r2SCAN meta-GGA predicts that K2CaCeO4 (P2/m, no. 10) has an electron effective mass m* of 29.00 m₀. r2SCAN meta-GGA predicts that PrCuGa3 (I4mm, no. 107) has an ε2 at 0.5 eV excluding the intraband (Drude) term of 42, an ε2 at 0.75 eV excluding the intraband (Drude) term of 45, an ε2 at 1 eV excluding the intraband (Drude) term of 39, an ε2 at 1.25 eV excluding the intraband (Drude) term of 39, an ε2 at 1.5 eV excluding the intraband (Drude) term of 28 and an ε2 at 2 eV excluding the intraband (Drude) term of 30.